DFT results

With HSE06 ΔSCF on r2SCAN geometries, we obtain for an O atom (neighbours Ga at 1.88 Å (which has 4 O), In at 2.04 Å (4 O), In at 2.07 Å (5 O); 2.35 Å from the defect) at an O vacancy (charge +2; the missing O was bonded to 2 In and 1 Ga; nearest metals In at 2.1 Å, In at 2.5 Å, Ga at 2.6 Å, Ga at 3.2 Å and Zn at 3.6 Å) in amorphous InGaZnO4 of low density (5.53 g/cm³) (remark: not checked against measurements; a learned potential made the glass; includes a lasting rearrangement of the glass; without the cell's charged background, about 0.2 eV higher per unit of positive charge) an EB(O 1s) − ⟨EB(O 1s, defect-free film)⟩ of 0.64 eV.